C5H4N2O3Te2 [P-1], at 2 GPa | r2SCAN+rVV10 | computed smallest direct gap 1.835 eV
GeC [P3m1, no. 156] | WC | computed smallest direct gap 3.099 eV
CaSiBr₆ [R3̄, no. 148] | TPSS | computed smallest direct gap 2.413 eV
C₂HgN₂O₂ [C2/m, no. 12] | HSE06+D3 | computed smallest direct gap 4.051 eV | hole mass (harmonic mean over directions) 1.662 m_e
Ba₂AgSbO₆ [I4/m, no. 87], +1.2% uniaxial strain along [001] | BLYP+D3(BJ) | computed smallest direct gap 1.022 eV
Mn₂SiSe₄ [I4̄2m, no. 121] | DD-r2SCANH | computed smallest direct gap 3.229 eV | largest spin moment on one atom 4.349 μB
LiVIrAl [F-43m] | MS2 | computed smallest direct gap 0.709 eV
ordered Ti₀.₈Zr₀.₂S₂ [P3̄m1, no. 164], on the lattice of Ti4ZrSe10 | optPBE-vdW | computed smallest direct gap 0.581 eV